Calculated properties

compound	case	theory	remark	result
amorphous Si$_3$N$_4$ surface with 4.3 NH$_2$ nm⁻² and 4.3 NH nm⁻²	reaction C4H11N* → C4H8 + H2N* + H* at a full inhibitor layer of butylamine (bound by BuNH2 → C4H11N*; 1.7 per nm²), 1.16 nm² cell	transition-state theory on rev-vdW-DF2//r2SCAN+rVV10	r2SCAN+rVV10 missed its lab check on layers' densities and losses; its edge-sharing tetrahedra may be unusually reactive; one patch of a glass that a learned potential made; other bonds change too; the initial surface has a lower form; the loss may only thin the layer; the slab has a lower form	log10 of the net rate per site in s⁻¹ at 150 °C, ignoring competing reactions -4.4; log10 of the net rate per site in s⁻¹ at 250 °C, ignoring competing reactions -1.2; log10 of the net rate per site in s⁻¹ at 350 °C, ignoring competing reactions 1.1; log10 of the net rate per site in s⁻¹ at 450 °C, ignoring competing reactions 2.7
gas-phase reaction VF3 → VF2 + F	-	a collision-limit estimate on ωB97M-V//PBE0-D3(BJ)	not checked against measurements	common logarithm of an upper bound on the high-pressure-limit rate constant in s⁻¹ at 200 °C -38.8; common logarithm of an upper bound on the high-pressure-limit rate constant in s⁻¹ at 300 °C -29.2; common logarithm of an upper bound on the high-pressure-limit rate constant in s⁻¹ at 400 °C -22.5
amorphous SiO$_2$ with 4.1 OH/nm²	reaction O-H* + HfCp2Me2 → O-Hf(C5H5)2Me* + CH4 (HfCp2Me2 = bis(cyclopentadienyl)dimethylhafnium) at a full inhibitor layer of acetic acid (bound by AcOH + OH* → C2H3O2* + H2O; 3.4 per nm²), less one molecule per cell,, 1.45 nm² cell, gas at 10 Pa	transition-state theory on ωB97M-V//r2SCAN+rVV10	not checked against measurements; one patch of a glass that a learned potential made; the slab has a lower form; with estimated vibrations	Arrhenius activation energy at 250 °C, relative to the adsorbed state 0.80 eV; log k (base 10, k in s⁻¹) for the surface reaction from the adsorbed state at 250 °C 4.5; log10(k_−1/s⁻¹) for the reverse step at 250 °C -9.0; log10 of the reaction probability at 250 °C -5.9
bare (0001) face of cobalt	reaction [C4H7O]* + HfCl4 → Cl* + [C4H7O]HfCl3* at a full inhibitor layer of butanal (bound by butanal → C4H7O* + ½ H2; 6.1 per nm²), 1.47 nm² cell, gas at 10 Pa	transition-state theory on r2SCAN+rVV10	not checked against measurements; a higher saddle may lie on the way; from a constrained structure, not a true saddle; the product can fall back, so it assumes a further step that takes 1 s; the top may be a constrained point on the way into the layer; with estimated vibrations	log10 of the net rate per site in s⁻¹ at 150 °C, ignoring competing reactions -37.2; log10 of the net rate per site in s⁻¹ at 250 °C, ignoring competing reactions -32.7; log10 of the net rate per site in s⁻¹ at 350 °C, ignoring competing reactions -29.6